{"compound": "zircon (ZrSiO₄)", "system": "P–vacancy complex (P_Si–V_Si)", "method": "HSE06", "remark": "the host may rearrange around P_Si–v_Si(+2); P_Si–v_Si(+1) can rearrange into a lower defect; the host may rearrange around P_Si–v_Si(+1); P_Si–v_Si can rearrange into a lower defect; a lower state of P_Si–v_Si(+2) may be missing", "transition level above valence band (+2/+1) [eV]": 1.34, "transition level below conduction band (+2/+1) [eV]": 5.11}
{"compound": "SrTeSe₂", "space_group": "Pm", "system": "substitutional As on the Se site, 2c site (-0.01, 0.25, 0.65), most favorable growth conditions for this defect", "method": "r²SCAN+rVV10 with HSE06 band edges", "formation energy with Fermi level in mid gap [eV]": 0.98}
{"compound": "La₂Mn₃Cu₉P₇", "space_group": "P-6", "method": "r2SCAN", "formation energy [eV per atom]": -0.59}
{"compound": "wurtzite-stannite Cu₂CdSnS₄", "system": "Cu monovacancy, at the defect's most favorable μ limit", "method": "r²SCAN with HSE06 band edges", "formation energy with Fermi level at valence band top (charge 0) [eV]": 1.04, "formation energy with Fermi level at valence band top (charge -1) [eV]": 1.11}
{"compound": "Ca₂AlTaO₆", "space_group": "P2₁/c", "system": "(010)-oriented surface, outermost layer half a plane of O, subsurface half a plane of O, Ca, O, AlTa, O, Ca and 2 O", "method": "r2SCAN", "surface energy [J/m²]": 1.57}
{"compound": "Ca₂Nb₂O₇", "space_group": "P2₁", "system": "(100)-oriented surface, outermost layer half a plane of O, subsurface Nb, from the bulk band edges", "method": "HSE06", "ionization potential [eV]": 7.46}
{"compound": "Mg2VO3", "space_group": "P-3m1", "system": "(10-10) surface, ending in MgO over VO", "method": "r²SCAN+U", "empty surface states below conduction bottom [eV]": 1.67, "tensile surface stress averaged over directions [N/m]": 0.4}
{"compound": "Li₆Nb₂O₇", "space_group": "P-1", "system": "Li monovacancy, 2i site, fractional coordinates 0.26, 0.12, 0.15, growth regime where this defect forms most readily", "method": "r²SCAN with HSE06 band edges", "remark": "further charges may be stable; By its imaginary polar vibration the perfect crystal would distort at 0 K, and these numbers are for the undistorted form", "formation energy with Fermi level at valence band top (charge +3) [eV]": -1.18, "formation energy with Fermi level at valence band top (charge +2) [eV]": -0.64, "formation energy with Fermi level at valence band top (charge +1) [eV]": -0.03, "formation energy with Fermi level at valence band top (charge -1) [eV]": 1.60}
{"compound": "SrCoZn2Ga", "space_group": "P4/mmm", "system": "(110) surface, ending in 2 Zn over SrCoGa and, on the other side, ending in SrCoGa over 2 Zn", "method": "r2SCAN", "mean surface energy [J/m²]": 1.08, "mean tensile surface stress averaged over directions [N/m]": 0.5}
{"compound": "Cu5Zn2Ga2", "space_group": "C2/m", "system": "(510) surface, ending in Ga over Cu5Zn2", "method": "r2SCAN", "tensile surface stress averaged over directions [N/m]": 1.0}
{"compound": "ordered Hf₀.₅Zr₀.₅O₂", "space_group": "Pc", "system": "La–Sc complex (La_Zr–Sc_Hf), ordered alloy phase", "method": "HSE06", "remark": "the host may rearrange around La_Zr–Sc_Hf(+2); the host may rearrange around La_Zr–Sc_Hf(+1)", "transition level above valence band (+2/+1) [eV]": 0.40, "transition level below conduction band (+2/+1) [eV]": 5.19}
{"compound": "ZrO₂", "space_group": "Pca2₁", "system": "substitutional Ti on the Zr site", "method": "HSE06", "transition level above valence band (+2/0) [eV]": 1.02, "transition level below conduction band (+2/0) [eV]": 4.48, "transition level above valence band (0/-1) [eV]": 3.66, "transition level below conduction band (0/-1) [eV]": 1.84, "transition level above valence band (-1/-2) [eV]": 4.92, "transition level below conduction band (-1/-2) [eV]": 0.58}
{"compound": "RbGdTe₄", "space_group": "P4/nbm", "system": "(001)-oriented surface, outermost layer half a plane of Rb, subsurface 2 Te, from the bulk band edges", "method": "r²SCAN+rVV10", "remark": "The ionisation energy lies outside the usual range, so it may be wrong", "ionization potential [eV]": 1.47}
{"compound": "ordered GeSe₀.₇₅S₀.₂₅", "space_group": "Pmn2₁", "system": "(110)-oriented surface, outermost layer Se, subsurface Ge", "method": "r2SCAN", "surface energy [J/m²]": 0.14}
{"compound": "h-BN", "space_group": "P6₃/mmc", "system": "Al–B complex (Al_B–B_N)", "method": "PBE0", "remark": "B_N(+1) may not be converged", "binding energy (positive if they attract) (Al_B(0) + B_N(+1) → Al_B–B_N(+1)) [eV]": 1.74}
{"compound": "Au3Sn2Sb2", "space_group": "C2/m", "system": "(20-1) surface, ending in Sn over AuSb", "method": "r²SCAN+rVV10", "surface energy [J/m²]": 0.69}
{"compound": "AlTaO₄", "space_group": "I4₁md", "system": "substitutional Si on the Al site, at the defect's most favorable μ limit", "method": "r²SCAN with HSE06 band edges", "remark": "further charges may be stable", "formation energy with Fermi level in mid gap [eV]": -0.08}
{"compound": "B-Ta₂O₅", "system": "interstitial Co atom", "method": "r²SCAN with HSE06 band edges", "remark": "further charges may be stable", "transition level above valence band (+4/+3) [eV]": 0.88, "transition level below conduction band (+4/+3) [eV]": 3.82, "transition level above valence band (+3/+2) [eV]": 2.19, "transition level below conduction band (+3/+2) [eV]": 2.50, "transition level above valence band (+2/+1) [eV]": 3.19, "transition level below conduction band (+2/+1) [eV]": 1.50}
{"compound": "lacunar spinel GaV₄S₈", "space_group": "F-43m", "system": "(111)-oriented surface, outermost layer V, subsurface 3 S", "method": "r2SCAN", "work function [eV]": 4.23}
{"compound": "Co₂V₂O₅(SeO₃)₂", "space_group": "P2₁/m", "system": "(10-2)-oriented surface, outermost layer 2 O (out of V₂O₂), subsurface O, 2 V (out of V₂O₂), 4 O, Co₂O, Se, O, O₂Se, O₂Se, O, Se, Co₂O, 4 O and V₂O₂", "method": "r²SCAN+U", "filled surface states above valence top [eV]": 0.48, "tensile surface stress averaged over directions [N/m]": 0.4}
{"compound": "Sr₄ZnIn₃", "space_group": "P4/mmm", "system": "(100)-oriented surface, outermost layer half a plane of Sr, subsurface ZnIn₃", "method": "r2SCAN", "work function [eV]": 2.60}
{"compound": "Sr2ZnSi2O7", "space_group": "P-421m", "system": "Nd on Sr's site", "method": "r²SCAN with HSE06 band edges", "remark": "further charges may be stable", "zero phonon line (hole capture at charge 0) [eV]": 5.16, "relaxation energy (hole capture at charge 0) [eV]": 1.09, "mean phonon energy (hole capture at charge 0) [meV]": 60, "lower bound on the Huang Rhys factor (hole capture at charge 0)": 18.1, "classical barrier to nonradiative capture (hole capture at charge 0) [eV]": 3.79, "emission peak if radiative (hole capture at charge 0) [eV]": 4.07}
{"compound": "SiC", "system": "Ta migration by the interstitial mechanism, 4H, charge 0, unpaired electrons: 1", "method": "RPA+ on HSE06's orbitals", "remark": "The program warned of lost_moment; this method missed its lab check", "migration barrier (within the (0 0 1) plane) [eV]": 1.91}
{"compound": "wurtzite MgTe", "space_group": "P6₃mc", "system": "Mg diffusion via vacancies, ion charge: 2, path: the easiest that leads in all three directions", "method": "r²SCAN+rVV10 on a learned potential's paths", "migration barrier in all three directions [eV]": 1.01}